With r²SCAN+rVV10, we obtain for orthorhombic BiCl2F6Np (space group Pmmn) an average partial charge on bismuth by Bader partitioning of 1.99 e, an average partial charge on neptunium by Bader partitioning of 3.05 e, an average partial charge on chlorine by Bader partitioning of -0.55 e and an average partial charge on fluorine by Bader partitioning of -0.66 e.
Calculations on monoclinic BiF3N (space group C2/c) with DFT (r2SCAN) yield an average partial charge on bismuth by Bader partitioning of 2.24 e, an average partial charge on nitrogen by Bader partitioning of 0.00 e and an average partial charge on fluorine by Bader partitioning of -0.75 e.